First-principles data

With GGA-PBEsol, we obtain for a Cl-for-F substitution in F6MoSr (#225) (1 of 24 replaced) a ΔE_sub of 2.13 eV.

With GGA-PBEsol, we obtain for the (100) surface of Cs2TcBr4I2 (I4/mmm) (11.7 Å film) a surface energy γ of 0.11 J m-2.

Calculations on the (110) surface plane of F8NiY2 (#12) (thickness t = 16.5 Å) with HSE (remark: doubtful: two programs disagree under PBEsol) yield a theoretical band-gap energy of 6.23 eV.

Calculations on Co3Cu (#156) with BEEF-vdW yield a N(E) within ~0.4 eV of EF of 0.869 states/eV per atom, a spin polarization near EF of -63.20 % and a largest on-site spin moment of 1.650 μB.

Calculations on an O-for-N substitution in N6Sc8Zr (#148) (x_O = 16.7%) with r²SCAN (remark: doubtful: the average over energy may be far from the value at the Fermi level itself, and can even change the other way) yield a N(E) within ~0.4 eV of EF of 0.430 states/eV per atom.

With HISS, we obtain for Se4V5 (#87) a theoretical band-gap energy of 0.00 eV.

Calculations on the (001) surface plane of monoclinic ferric arsenate (thickness t = 11.0 Å) with r²SCAN+rVV10 (remark: not the ground state) yield a total magnetic moment per atom of 0.72 Bohr magnetons per atom.

With LDA, we obtain for an Ag-for-Cu substitution in stannite-type Cu2HgSe4Sn (1 of 8 replaced) (remark: doubtful: it includes the strain energy of another functional's geometry) a ΔE_sub of 0.34 eV.